Calculated properties

| crystal | space group | case | functional | remark | result |
|---|---|---|---|---|---|
| hexagonal gallium nitride | - | vacancy-Al pair (Vac_N–Al_Ga), net spin 1 μB at charge +2 and 0 μB at charge +1 | HISS | one charge is never the lowest (negative U); the pair isn't bound at some charges; such barriers missed their lab check, and real ones can be far lower | height of the crossing point above the initial-state minimum in the configuration coordinate diagram, electron capture at q = +2 1.17 eV; electron capture barrier from Marcus theory (initial charge state +2) 1.12 eV; classical barrier to hole trapping by the defect in charge state +1, from configuration-coordinate curves 0.00 eV; Marcus activation energy for hole capture by the defect in charge state +1 0.00 eV |
| monoclinic gallium oxide | - | substitutional Ta on the Ga site (Ta_Ga), on the Ga site with 6 O neighbours at a mean 2.00 Å, net spin 0 μB at charge +2 and 1 μB at charge +1 | DD-r2SCAN | such barriers missed their lab check, and real ones can be far lower | height of the crossing point above the initial-state minimum in the configuration coordinate diagram, electron capture at q = +2 0.00 eV; electron capture barrier from Marcus theory (initial charge state +2) 0.00 eV |
| monoclinic hafnium oxide | #14 | vacancy-C pair (Vac_O–C_O), on the O site with 4 Hf neighbours at a mean 2.20 Å and the O site with 3 Hf neighbours at a mean 2.08 Å, net spin 1 μB at charge +3 and 0 μB at charge +2, in a metastable form at charge +3 | HSE06 | it has rearranged away from the named sites; one charge is never the lowest (negative U); such barriers missed their lab check, and real ones can be far lower | height of the crossing point above the initial-state minimum in the configuration coordinate diagram, electron capture at q = +3 1.92 eV; electron capture barrier from Marcus theory (initial charge state +3) 1.72 eV |
| 4H-silicon carbide | - | vacancy-B pair (Vac_Si–B_C), on the hexagonal site of Si and the quasi-cubic site of C, net spin 2 μB at charge -1 and 1 μB at charge -2 | r2SCAN | the same atoms are lower as another defect; from an extrapolated curve; such barriers missed their lab check, and real ones can be far lower | height of the crossing point above the initial-state minimum in the configuration coordinate diagram, electron capture at q = -1 0.11 eV |
| beta-silicon nitride | - | H-C pair (Hᵢ–C_N), on the N site with 3 Si neighbours at a mean 1.73 Å, net spin 0 μB at charge +2 and 1 μB at charge +1, in a metastable form at charge +1 | HSE06 | a lower electronic state was found; one charge is never the lowest (negative U); the pair isn't bound at some charges; one vibration describes it poorly; such barriers missed their lab check, and real ones can be far lower | height of the crossing point above the initial-state minimum in the configuration coordinate diagram, electron capture at q = +2 2.31 eV; classical barrier to hole trapping by the defect in charge state +1, from configuration-coordinate curves 0.41 eV |
| InGaZnO₄ (IGZO) | #10 | Li-Li pair (Li_Zn–Li_Zn), with its cations ordered, net spin 0 μB at charge 0 and 1 μB at charge -1, in a metastable form at charge -1 | DD-r2SCAN | one vibration describes it poorly; such barriers missed their lab check, and real ones can be far lower | classical barrier to hole trapping by the defect in charge state -1, from configuration-coordinate curves 1.06 eV |
| diamond cubic Si | Fd-3m | Al on Si's site next to Se on Si's site, net spin 0 μB at charge +1 and 1 μB at charge 0 | r2SCAN | from an extrapolated curve; such barriers missed their lab check, and real ones can be far lower | height of the crossing point above the initial-state minimum in the configuration coordinate diagram, electron capture at q = +1 0.17 eV |
| alpha-alumina | #167 | substitutional Be on the Al site (Be_Al), net spin 2 μB at charge +1 and 1 μB at charge 0 | HISS | such barriers missed their lab check, and real ones can be far lower | classical barrier to hole trapping by the defect in charge state 0, from configuration-coordinate curves 0.01 eV; Marcus activation energy for hole capture by the defect in charge state 0 0.01 eV |